According to HSE06, a P vacancy near the interface between HfO2 and In-terminated InP(001) (InP side of interface 1 (upper cation-terminated (001) face, against HfO2), 8.0 Å deep, coordinated by 4 In) (remark: one site in one model; a metastable level; not converged with the cell's size; this method missed its lab check) has an E(+2/+1) − EV, with EV of amorphous HfO2 of 1.80 eV, a separation between the amorphous HfO2 conduction-band edge and the +2/+1 trap level, EC − Et of 3.75 eV, an Et − Ev (+1/0), InP of 1.18 eV, a conduction band minimum of InP minus the (+1/0) charge transition level of 0.15 eV, an E(+1/0) − EV, with EV of amorphous HfO2 of 2.97 eV and a separation between the amorphous HfO2 conduction-band edge and the +1/0 trap level, EC − Et of 2.58 eV.

According to HSE06 on r²SCAN geometries, an O atom (bonded to 2 Ga and 1 Zn; 2.37 Å from the defect) at an O vacancy holding two H (charge +2; as one H on metal and a hydroxyl; the missing O was bonded to 2 In and 1 Ga; nearest metals In at 2.0 Å, In at 2.1 Å, Ga at 2.8 Å, Ga at 3.0 Å and Ga at 3.4 Å) in a-In–Ga–Zn–O with cation ratio In:Ga:Zn = 3:2:1 (remark: such values missed their lab check; a learned potential made the glass) has a nuclear quadrupole coupling constant C_Q of ¹⁷O of 5.94 MHz.

At the harmonic transition-state theory on optB88-vdW//rev-vdW-DF2 level, the reaction TaBr* → Ta* + Br* on Al-terminated Al3Ta(110) precovered with 6.5 Al per nm² (1.4 nm² cell) (remark: the same calculation in rev-vdW-DF2 missed its lab check on clean surfaces' barriers; the barrier may be too high, as the path starts above the reactants' lowest state; the surface itself rearranges) shows a log10 kf(200 °C) in s⁻¹ of 1.7, a log10 kf(300 °C) in s⁻¹ of 3.6 and a log10 kf(400 °C) in s⁻¹ of 4.8.

At the RPBE on rescaled r²SCAN geometries level, the Si-F pair (Si on Ru's site and F off-centre on a vacant Ru site) in Ru (P63/mmc) (96-site supercell, 3.64 Å apart, on lattice sites 4.27 Å apart, sharing 3 host neighbours, F beside 3 Ru) (remark: the same calculation in r2SCAN missed its lab check on indium's pairs in Cu and Ag; may include binding to the vacancy beside F; the interaction reaches far, so further shells and periodic images may matter) shows a binding energy (positive for attraction) of -0.137 eV.

According to binary-encounter-Bethe (BEB) theory on G0W0 levels//ωB97X-D3(BJ), gaseous Se(tBu)Cl (name: (tert-butyl)chloroselenium) (remark: not checked against measurements) has an electron-impact total ionization cross section (TICS) at 10 eV of 0.345 Å², an electron-impact total ionization cross section (TICS) at 12 eV of 1.02 Å², an electron-impact total ionization cross section (TICS) at 15 eV of 3.26 Å², an electron-impact total ionization cross section (TICS) at 20 eV of 7.83 Å², an electron-impact total ionization cross section (TICS) at 30 eV of 14.1 Å² and an electron-impact total ionization cross section (TICS) at 50 eV of 18.9 Å².

According to HSE06, a Ni dopant on a Sn site in rutile tin(IV) oxide (P42/mnm) (charge +1, spin 1/2, about C2v symmetry, nucleus: Sn with 6 O at 2.02 to 2.30 Å, 2.3 Å from the atom with the most spin, mean of 2 alike) (remark: the isotropic part lacks core polarization) has an a_iso(¹¹⁹Sn) of 71.9 MHz and an anisotropic part (A∥ − a)/2 of the ¹¹⁹Sn hyperfine interaction of 4.92 MHz.

According to r²SCAN ΔSCF on r²SCAN+rVV10 geometries, an O atom (in C3H6O2; bonded to H and C; donating an H bond to O) of reacted EtCOOH (turned into C4H9O2 (with CH3 from the slab, on Si)) on amorphous SiO2 surface with OSiMe3 and OH densities of 2.1 and 2.1 nm⁻², respectively (coverage 0.69 × 10¹⁴ cm⁻²) (remark: its lab check passed, but had no case like this; one small patch, and a learned potential made the glass; the surface is metastable, as it has a lower form; other products may be lower) has an O 1s core-level binding energy (CLBE, from the surface's pre-adsorption vacuum level, aligned to one measured peak) of 537.35 eV, an O 1s chemical shift referenced to the substrate's own O 1s line of -0.23 eV, an initial-state contribution to the O 1s core-level shift relative to the substrate peak of -0.58 eV and a final-state component of the O 1s CLS (referenced to the substrate line) of 0.35 eV.

At the rev-vdW-DF2 level, Nb in place of one Pt atom 2.3 Å below the Pt(111) surface (remark: this method missed its lab check on pure metals) shows a substitution energy of Nb for Pt relative to bulk Nb and bulk Pt of -3.70 eV and an E_seg (vs. equivalent site 4.6 Å deep, negative when this site is preferred) of -0.30 eV.

At the HSE06 level, an Ag dopant on a Hf site in ordered Hf0.5Zr0.5O2 (P-1) (ordered alloy) shows a photoluminescence linewidth at 300 K for recombination of a valence-band hole with the defect in charge state -3 of 0.66 eV.

At the binary-encounter-Bethe (BEB) theory on G0W0 levels//ωB97X-D3(BJ) level, gaseous MoCl3Br2 (name: dibromotrichloromolybdenum) (remark: not checked against measurements) shows an electron-impact total ionization cross section (TICS) at 70 eV of 23.8 Å², an electron-impact total ionization cross section (TICS) at 100 eV of 22.5 Å², an electron-impact total ionization cross section (TICS) at 200 eV of 17.2 Å², an electron-impact total ionization cross section (TICS) at 500 eV of 9.79 Å² and an electron-impact total ionization cross section (TICS) at 1000 eV of 5.86 Å².

According to HSE06, the complex formed by interstitial F and interstitial F in fluorite calcium difluoride (most stable configuration of each charge state) (remark: the supercell may bias an open shell's anisotropy; not checked against measurements) has a formation energy relative to the unstrained crystal at -1.5% hydrostatic volume strain, defect charge 0 of 134 meV, a formation energy relative to the unstrained crystal at +1.5% hydrostatic volume strain, defect charge 0 of -131 meV, a change in defect formation energy at -2% biaxial strain in the (001) plane, most favorable orientation, charge state 0 of 209 meV, a change in defect formation energy at +2% biaxial strain in the (001) plane, most favorable orientation, charge state 0 of -288 meV, a ΔE_form (-1% strain, uniaxial stress ∥ [110], q = 0, most stable orientation) of 15 meV and a ΔE_form (+1% strain, uniaxial stress ∥ [110], q = 0, most stable orientation) of -56 meV.

At the PBEsol ΔSCF on r²SCAN geometries level, an Al atom (bonded to 3 O at 1.72 to 1.77 Å and 1 C at 1.89 Å; bonded to the added C; 2.8 Å into the amorphous Al2O3 from the electrode's outer plane) at C on O's site (0.9 Å outside the electrode's outer plane) in a stack of amorphous Al2O3 between Mo(110) electrodes with 6.2 more O per nm² (remark: atoms' shifts narrowly missed their lab check; one small model of the interface; the stack has a lower, rebuilt form; includes a wider rearrangement of the stack; atoms move off their sites; the frozen core made Al's shifts 12% off in test molecules) shows a defect-induced shift in the Al 2p binding energy of the same atom of -0.97 eV, an Al 2p ΔBE, initial-state part (with defect minus without, same atom) of -0.99 eV and a core-hole screening contribution to the Al 2p shift with respect to the same atom in the absence of the defect of 0.02 eV.

At the PBEsol level, the band of the antisymmetric C-H stretch of CH3 bonded to C (4 modes per cell) at the reacting site after the step AlMe2(OiPr) → AlMe(OiPr)* + Me* on clean Mo(110) surface (in-plane cell area of 1.1 nm²) (remark: not checked against measurements; the product may have lower forms) shows an integrated IR absorption intensity per cell, polarised along the surface normal of 6.9 km/mol.

According to r2SCAN, the complex formed by substitutional Pt and an interstitial O atom in diamond cubic elemental silicon (net spin moment: 0 μB for charge 0, 1 μB for charge -1) (remark: such barriers missed their lab check, and real ones can be far lower) has a classical electron trapping barrier from configuration-coordinate potential energy curves, defect charge 0 before capture of 0.00 eV, a Marcus activation energy for electron capture by the defect in charge state 0 of 0.00 eV and a Marcus barrier for hole capture in charge state -1 of 0.98 eV.

According to r2SCAN, an O atom (bonded to 3 In; 3.03 Å from the defect) at two interstitial H from a split H2 (charge 0; as one H on metal and a hydroxyl; the metals nearest to either H are In at 1.8 Å, Zn at 2.3 Å, Zn at 2.4 Å, In at 2.8 Å and In at 2.8 Å) in amorphous indium zinc oxide with an atomic In:Zn ratio of 5:1 (remark: such values missed their lab check; a learned potential made the glass) has a nuclear quadrupole coupling constant C_Q of ¹⁷O of 7.94 MHz and a η (EFG) of 0.31.

According to HSE06, an Y dopant on a La site in hexagonal lanthanum sesquioxide (P-3m1) (charge -1, spin 1/2, about Cs symmetry, nucleus: La with 7 O at 2.30 to 2.76 Å, 6.74 Å from the atom with the most spin) (remark: the defect's images may have set the spin's place) has a N↑ − N↓ in the atom's Voronoi cell of 0.005 electrons, a d-orbital spin population in the atom's PAW sphere of 0.003 electrons and a f-projected spin magnetization within the atom's PAW sphere of 0.002 electrons.

At the HISS level, a Be dopant on a B site in hexagonal boron nitride (net spin moment: 1 μB for charge 0, 0 μB for charge -1) shows a total mass-weighted distortion ΔQ (0/-1) of 0.47 amu^½ Å and a maximum displacement of any atom between the q = 0 and q = -1 geometries of 0.07 Å.

At the r²SCAN-D4//ωB97X-D3(BJ) level, the reactant complex of the gas-phase addition WO2Cl2 + SiH3N(CH3)2 → WO(N(CH3)2)(SiH3O)Cl2 (singlet) (remark: not checked against measurements) shows a H(298 K) − ΣH(free reactants, 298 K) of -67.3 kJ mol⁻¹.

At the rev-vdW-DF2 level, the reaction Co(iPr-dad)2(g) + 2/3 Si3H8(g) → CoSi2(s) + 2 iPr-dad(g) + 8/3 H2(g) (iPr-dad: 1,4-diisopropyl-1,4-diazabutadiene) (remark: this method missed its lab check, putting depositions too far uphill) shows a ZPE-uncorrected reaction energy (electronic energies only) of -1.34 eV, a ΔrG at 200 °C, pi = 1 bar for every gas of -3.32 eV, a ΔrG at 300 °C, pi = 1 bar for every gas of -3.69 eV and a ΔrG at 400 °C, pi = 1 bar for every gas of -4.06 eV.

At the r2SCAN level, a Ti atom (bonded to 4 O at 1.75 to 2.09 Å and 2 N at 2.13 to 2.27 Å; bonded to the added O; 1.2 Å outside the electrode's outer plane) at interstitial O (2.5 Å into the monoclinic ZrO2(010) from the electrode's outer plane) in a stack of (010)-oriented monoclinic ZrO2 between two (001)-oriented TiN electrodes with O added at an areal density of 5.5 nm⁻² (remark: one small model of the interface; includes a wider rearrangement of the stack; atoms move off their sites) shows a Bader charge on Ti in the ground state of 2.20 e.

At the LC-ωPBE-D3(BJ)/SMD//B3LYP-D4 level, aqueous-phase acidic hydrolysis of the silicon–nitrogen bond by H3O⁺ in silicon nitride modeled as the SiF3-NHSiH3 cluster (+1 explicit H2O, [etchant] = 1 M, associative route) (remark: this method missed its lab check; the change with temperature is unreliable; with so few waters the barrier may be far off; ωB97M-V's Si-N barriers are far below those from measured etch rates) shows a decadic logarithm of the Eyring–Polanyi rate per bond in s⁻¹ at 80 °C with etchant at 1 mol dm⁻³ of 3.4 and a decadic logarithm of the Eyring–Polanyi rate per bond in s⁻¹ at 160 °C with etchant at 1 mol dm⁻³ of 4.1.

At the r2SCAN level, Zr-doped wurtzite Zn0.67Mg0.33O with Zr on 4.17% of cation sites and charge-compensating vacancies on 4.17% of cation sites (stress-free, single Zn28Mg16Zr2O48 special quasirandom structure, lowest-barrier path found without constraints for polarization reversal in 48 formula units) (remark: not checked against measurements) shows a barrier height for polarization switching of 19.6 meV per formula unit.

At the r²SCAN on r²SCAN+rVV10 geometries level, one NO molecule in borophosphosilicate glass with three B and two P to 14 Si (modelled as Si28B6P4O75) (at one cell's bottleneck, in a ring of 7 Si, 1 B, 1 P and 9 O atoms, centred 2.21 Å from the nearest atom of the undisturbed glass, closest contact N to B 2.52 Å) (remark: not checked against measurements; the glass is a bond-switching model; the search can miss sites where the gas takes an electron or reacts) shows a percolation barrier for permeation through the glass, measured from the free gas of 0.65 eV and a diffusion energy barrier ΔE_diff (top of the easiest pathway through the glass, with the lowest-energy site as zero) of 0.76 eV.

According to rev-vdW-DF2, Ir(cyclo[C(CH2)CHCHCHCH])(1,3-cyclohexadiene) adsorbed on Ir(100) (chd: 1,3-cyclohexadiene) (remark: an adsorbate's ring lies on the surface, and has nearly left its metal) has a minimum Ir-Ir bond length between adsorbate and surface of 2.52 Å, a minimum bond length from adsorbed-species carbon to surface iridium of 2.13 Å, a maximum Ir-C bond length within the adsorbate of 2.19 Å and a max. C-C bond length (adsorbate) of 1.53 Å.

According to PBEsol, Zr diffusion along the Cu(111)/β-Si3N4(0001) coincidence interface (9:1 surface unit cells, twist angle 0°, in-plane strain in Si3N4 of -0.3% and -0.3%) (remark: the same calculation in r2SCAN missed its lab check; an idealized interface; may depend on the cell's width) has an energy of the Zr_Cu–V_Cu pair relative to the most stable Zr state there of 0.00 eV.

According to PBEsol, a 5-atom manganese cluster supported on bare β-Mo2N(001) (lowest-energy 3D or upright configuration) has a shortest Mn-Mn distance in the cluster of 2.33 Å, a nearest-neighbor distance to a surface N atom of 1.90 Å, a cluster net charge from Bader analysis of 0.66 e, a Hirshfeld-partitioned net spin moment on the supported cluster of 10.3 Bohr magnetons and an E_adh (vs. isolated cluster at its as-adsorbed geometry, positive if bound) of 10.82 eV.

At the r²SCAN on r²SCAN+rVV10 geometries level, a surface O atom (bonded to 3 Zn, and to Al of the adsorbate; 0.1 Å above the adsorbate-free surface's top heavy atom; one of 2 alike) beside the adsorbed product of the step AlMe3 → AlMe2* + Me* on clean wz-ZnO(10-10) surface (coverage 0.75 × 10¹⁴ cm⁻²) (remark: the product may have lower forms) shows a Bader charge on O in the ground state of -1.43 e, a Bader charge of O with the core hole (hole charge included) of -0.88 e and a range of initial-state O 1s core-level shifts among like atoms (max − min) of 0.06 eV.

According to PBEsol on r²SCAN geometries, rhenium in place of an nickel atom in amorphous Ni55W45 (mean across local environments, one per site) (remark: not checked against measurements; a learned potential made the glass; only 2 sites gave a value; sites were chosen for an easy hop of the host's atom) has an Eb(solute–V_Ni), neighbouring pair, positive for attraction of -0.03 eV.

At the DD-PBE0 on HSE06 geometries level, F on N's site next to P on N's site in wurtzite GaN (P63mc) (charge +1, spin 1/2, about C1 symmetry, nucleus: Ga with 2 N at 1.92 Å and 1 P at 2.23 Å, with the most spin) (remark: this charge is never the stable one; the isotropic part lacks core polarization) shows a Fermi contact term for ⁶⁹Ga of 1242 MHz and an anisotropic part (A∥ − a_iso)/2 of the ⁶⁹Ga hyperfine interaction of 81.6 MHz.

At the r2SCAN level, the complex formed by a Cl dopant on an O site and a Ga dopant on a Zr site in monoclinic zirconium(IV) oxide (charge -2, on the O site with 3 Zr at 2.05 to 2.16 Å, atom: Ga with 3 O at 1.89 to 2.24 Å, 1 Cl at 2.54 Å and 1 Zr at 2.87 Å, part of the defect) shows a ground-state Bader charge of Ga of 0.89 e.

At the HSE06 on r²SCAN geometries level, an O atom (bonded to 4 In; 2.66 Å from the defect) at an O vacancy holding one H (charge +1; as H on metal; the missing O was bonded to 3 In; nearest metals In at 2.1 Å, In at 2.2 Å, In at 2.5 Å, Zn at 3.1 Å and Zn at 3.1 Å) in amorphous indium zinc oxide with an atomic In:Zn ratio of 2:1 (remark: such values missed their lab check; a learned potential made the glass) shows a nuclear quadrupole coupling constant C_Q of ¹⁷O of 1.40 MHz.

At the r²SCAN + one-dimensional multiphonon theory with HSE06 coupling level, the complex formed by an Al dopant on a Si site and a vacant Si site in 4H-carborundum (hk configuration on Si sites, total magnetic moment 2 μ_B for q = -1 and 3 μ_B for q = -2) (remark: the same atoms are lower as another defect; the spin is unsure; may be a broken-symmetry spin state; the pair isn't bound at some charges; other routes probably dominate; depends on where the coupling is taken; such values missed their lab check badly, and real capture can be far faster) shows a direct NMP hole capture cross section, 300 K, charge state -2 of 2.2e-21 cm².